r2SCAN run on TiCoIrAl (space group F4̄3m) finished: unscreened Drude plasma energy = 3.25 eV, energy of the lowest plasmon mode = 19.65 eV, fraction of incident sunlight absorbed by an opaque specimen = 53 %, T_vis of a 10 nm film = 25 %, average interband dielectric loss factor ε″ over the 800–2500 nm band = 16
r2SCAN run on Y₂PdZn (space group P2₁/m) finished: unscreened Drude plasma energy = 3.23 eV, lowest principal unscreened plasma frequency = 2.67 eV, energy of the lowest plasmon mode = 12.40 eV, −ε1/ε2 at 633 nm = 0.62, fraction of incident sunlight absorbed by an opaque specimen = 38 %, T_vis of a 10 nm film = 39 %
r2SCAN run on BaIn₄Ge₂ (space group P4₂/mnm) finished: unscreened Drude plasma energy = 4.20 eV, lowest principal unscreened plasma frequency = 3.64 eV, energy of the lowest plasmon mode = 11.24 eV, −ε1/ε2 at 633 nm = 0.81, fraction of incident sunlight absorbed by an opaque specimen = 26 %, T_vis of a 10 nm film = 15 %
r2SCAN run on SrPt₃In₃ (space group P6₃/m) finished: unscreened Drude plasma energy = 3.16 eV, lowest principal unscreened plasma frequency = 2.08 eV, energy of the lowest plasmon mode = 10.79 eV, −ε1/ε2 at 633 nm = 0.45, fraction of incident sunlight absorbed by an opaque specimen = 39 %, T_vis of a 10 nm film = 32 %
r2SCAN run on Hf4Ru2In5 (space group P2/m) finished: unscreened Drude plasma energy = 3.31 eV, lowest principal unscreened plasma frequency = 2.59 eV, energy of the lowest plasmon mode = 13.61 eV, −ε1/ε2 at 633 nm = 0.00, fraction of incident sunlight absorbed by an opaque specimen = 42 %, T_vis of a 10 nm film = 22 %
r2SCAN run on Sc₂Ir₁₂P₇ (space group P6̄) finished: unscreened Drude plasma energy = 2.11 eV, lowest principal unscreened plasma frequency = 1.73 eV, energy of the lowest plasmon mode = 23.05 eV, fraction of incident sunlight absorbed by an opaque specimen = 51 %, T_vis of a 10 nm film = 24 %, hyperbolic spectral bandwidth Δ(ħω) = 0.00 eV
r2SCAN run on Y₃Au₂Zn (space group P4/mmm) finished: unscreened Drude plasma energy = 4.44 eV, lowest principal unscreened plasma frequency = 4.25 eV, energy of the lowest plasmon mode = 12.32 eV, −ε1/ε2 at 633 nm = 0.21, fraction of incident sunlight absorbed by an opaque specimen = 41 %, T_vis of a 10 nm film = 39 %
r2SCAN run on NbPd₅Zn₄ (space group P4/mmm) finished: unscreened Drude plasma energy = 5.55 eV, lowest principal unscreened plasma frequency = 5.45 eV, −ε1/ε2 at 633 nm = 0.63, fraction of incident sunlight absorbed by an opaque specimen = 34 %, T_vis of a 10 nm film = 30 %, hyperbolic spectral bandwidth Δ(ħω) = 0.00 eV